Formula  Symmetry  Case  Theory  Remark  top zone-centre optical mode [cm-1]
ordered Hg₀.₂Mg₀.₈O  I4/mmm  -  MACE-MPA-0 (machine-learned potential)  without LO-TO splitting  571
Zr₂GaB  R3̄m  -  DFT-PBEsol  without LO-TO splitting  504
Fe2Pt2Ni3  Cmmm  -  MACE-MPA-0 (machine-learned potential)  without LO-TO splitting  276
KYCl₂Br₂  R3m  -  PET-OMat-S (machine-learned potential)  without LO-TO splitting  234
C₄F₆  R3̄m  biaxially strained by +1% in the (0001) plane  rVV10  without LO-TO splitting  2316
In5Bi3S3  Pmm2  -  PET-OMAD-S (machine-learned potential)  without LO-TO splitting  349
HfZr₇C₄P  R3m  -  DFT-PBEsol  without LO-TO splitting  598
ZrSiC₂  P4̄m2  -  DFT-PBEsol  without LO-TO splitting  721
LaY₂Sc₃O₉  Cm  -  MACE-MPA-0 (machine-learned potential)  without LO-TO splitting  618
sodium lanthanum titanate (NaLaTi₂O₆)  R3  -  DFT-PBEsol  without LO-TO splitting  816
Mn₂Pd₃Al  P4mm  -  PET-OMat-S (machine-learned potential)  without LO-TO splitting  277
UCoSb₂  P4/nmm  -  PET-OMat-S (machine-learned potential)  not the ground state; without LO-TO splitting  196
strontium arsenide (Sr₃As₂)  Immm  -  DFT (r2SCAN)  without LO-TO splitting  158
Zr2MnSi2  C2/m  -  DFT-PBEsol  without LO-TO splitting  457
Fe3Zn  Fm-3m  -  DFT-PBEsol  without LO-TO splitting  289
Pb₂CoSbO₆  Fm3̄m  -  PET-OMat-S (machine-learned potential)  without LO-TO splitting  704